## AlWO4 in C2/m, O migration by the vacancy mechanism, charge: -2, path: the easiest
HSE06 on a learned potential's paths results
migration energy barrier: 1.26 eV

## bixbyite scandium(III) oxide, diffusion of scandium-site magnesium via scandium vacancies, net charge -4
HSE06 results
remark: The guest and the vacancy have formal charges of one sign, so they may repel, and be kept together only by the definition
three-dimensional migration energy: 2.36 eV
highest transition state energy for dopant hopping: 1.86 eV